First-principles data

transition-state theory on ωB97M-V//r²SCAN+rVV10 with a CCSD(T) cluster correction predicts that the etch step (*Si)2(*SiH)Si(OH) + H2O(g) + H2O(g) → (*Si)2Si(OH)2 + *SiH2 + H2O(g) (H2O breaking the Si-Si dimer bond, with a second H2O as the proton's relay) on Si(100)-(2×1):H,OH in which every dimer carries one OH and one H and every OH sits on the same side of the row (1.18 nm^2 surface supercell) (remark: r2SCAN+rVV10 missed its lab check on barriers; a higher saddle may lie on the way) has a log10 of the rate constant of crossing the barrier in s⁻¹ (from the adsorbed state, 25 °C) of -17.5, a log10 of the rate constant of crossing the barrier in s⁻¹ (from the adsorbed state, 250 °C) of -4.9 and a log10 of the rate constant of crossing the barrier in s⁻¹ (from the adsorbed state, 600 °C) of 1.7.
transition-state theory on HSE06-D3(BJ)//r²SCAN+rVV10 gives the reaction O-H* + Ru(EtCp)(dmpd) → O-Ru(dmpd)* + EtCpH (first ligand exchange; dmpd = 2,4-dimethylpentadienyl) on α-cristobalite SiO2(101) with 4.9 single silanols per nm² (1.63 nm² cell) (remark: r2SCAN+rVV10 missed its lab check on barriers; the products lie above the transition state) a log10 of the rate constant of crossing the barrier in s⁻¹ (from the adsorbed state, 100 °C) of -13.5, a log10 of the rate constant of crossing the barrier in s⁻¹ (from the adsorbed state, 200 °C) of -8.0, a log10 of the rate constant of crossing the barrier in s⁻¹ (from the adsorbed state, 300 °C) of -4.4 and a log10 of the rate constant of crossing the barrier in s⁻¹ (from the adsorbed state, 400 °C) of -1.9.
transition-state theory on r²SCAN+rVV10 gives the reaction Cl* + H* → HCl(g) (recombinative desorption) at facing atoms of two dimer rows (Ge-Cl and Ge-H) on Si(001)-(2×1) with no spectator adsorbates around the reaction site (periodic surface cell, 2.36 nm²) (remark: this method missed its lab check on barriers; a state with two lone dangling bonds may have a lower, spin-polarized form; the products lie above the transition state) a log10 of the rate constant of crossing the barrier in s⁻¹ (400 °C) of 2.7, a log10 of the rate constant of crossing the barrier in s⁻¹ (600 °C) of 5.2, a log10 of the rate constant of crossing the barrier in s⁻¹ (800 °C) of 6.8 and a log10 of the rate constant of crossing the barrier in s⁻¹ (1000 °C) of 7.8.